First-principles data

LDA run on tetragonal GaNiPd2 in P4/mmm, No. 123 finished: electronic DOS in a window of about ±0.2 eV centered on the Fermi energy = 0.990 states/eV per atom, average vF = 2.637 10⁵ m/s, highest spin moment of any atom = 0.000 μB
HSE run on monoclinic Cu4Ag3Ru in P2/m, No. 10 finished: electronic DOS in a window of about ±0.2 eV centered on the Fermi energy = 0.333 states/eV per atom
WC run on monoclinic BiSn2Au in P2_1/m, No. 11 finished: electronic DOS in a window of about ±0.2 eV centered on the Fermi energy = 0.501 states/eV per atom
MS1 run on Nb4W3Mo2 in P-3m1 finished: electronic DOS in a window of about ±0.2 eV centered on the Fermi energy = 0.536 states/eV per atom
r²SCAN run on orthorhombic Ni3Rh in Pmmn, No. 59 finished: electronic DOS in a window of about ±0.2 eV centered on the Fermi energy = 1.202 states/eV per atom, spin polarisation in the vicinity of the Fermi level = -74.58 %, G_VRH = 72.44 GPa, Young's modulus (Voigt–Reuss–Hill average) = 196.5 GPa, highest spin moment of any atom = 0.983 μB, VRH Poisson's ratio = 0.356
rSCAN run on trigonal SnNiAuAg in P3m1, No. 156, at 5 gigapascals finished: electronic DOS in a window of about ±0.2 eV centered on the Fermi energy = 0.351 states/eV per atom
r2SCAN+rVV10 run on hexagonal CuNiPdY3Si3 in P-6, No. 174, +2.4% equibiaxial strain in (0001) finished: electronic DOS in a window of about ±0.2 eV centered on the Fermi energy = 0.292 states/eV per atom, elastic strain energy = 9.724 meV atom⁻¹, mean in-plane stress (negative in compression) = 3.682 GPa
LDA run on tetragonal VRb2Br5 in I4mm, No. 107, uniaxial strain ε = -2.4% along [001] (remark: doubtful: the average over energy may be far from the value at the Fermi level itself, and can even change the other way) finished: electronic DOS in a window of about ±0.2 eV centered on the Fermi energy = 0.887 states/eV per atom
GGA-PBEsol run on tetragonal Ru4W in I4/m, No. 87 finished: electronic DOS in a window of about ±0.2 eV centered on the Fermi energy = 1.008 states/eV per atom, G_VRH = 172.3 GPa, Young's modulus (Voigt–Reuss–Hill average) = 441.4 GPa, C11 = 529.6 GPa, C12 = 218.3 GPa, C13 = 260.4 GPa
LDA run on monoclinic Ta7W3 in C2/m, No. 12, at the lattice parameters of Nb3Ta7 finished: electronic DOS in a window of about ±0.2 eV centered on the Fermi energy = 1.038 states/eV per atom
N12 run on trigonal Fe2Ni3Co in P3m1, No. 156 finished: electronic DOS in a window of about ±0.2 eV centered on the Fermi energy = 1.177 states/eV per atom, spin polarisation in the vicinity of the Fermi level = -53.61 %, highest spin moment of any atom = 2.360 μB
r²SCAN run on hexagonal Ni3Hf4 in P6/mmm, No. 191 finished: electronic DOS in a window of about ±0.2 eV centered on the Fermi energy = 0.738 states/eV per atom, G_VRH = 65.99 GPa, Young's modulus (Voigt–Reuss–Hill average) = 172.7 GPa, C11 = 274.0 GPa, C12 = 94.15 GPa, C13 = 95.20 GPa